DFT results

B3LYP-D4/C-PCM with no outer waters gives aqueous [Bi(C6H4O2)2]⁻ (distorted seesaw, singlet, ligand bound by 4 phenolic O; ligand, in any protonation state: catecholate) a zero point energy EZP of 451.8 kJ mol⁻¹ and a number of atoms coordinated to Bi of 4.
B3LYP-D4/C-PCM with no outer waters predicts that [Pd(C10H12N2O8)]²⁻(aq) (square planar, singlet, ligand bound by 2 amine N and 2 carboxyl O; ligand, in any protonation state: ethylenediaminetetraacetate) has a zero point energy EZP of 625.3 kJ mol⁻¹ and a number of atoms coordinated to Pd of 4.